Computed values

| compound | symmetry | case | method | DOS within ~0.2 eV of EF [states/eV per atom] | mean Fermi speed [10⁵ m/s] |
|---|---|---|---|---|---|
| Au2Sc | P6/mmm, no. 191 | at p = 3 GPa | LDA+U | 0.857 | 3.948 |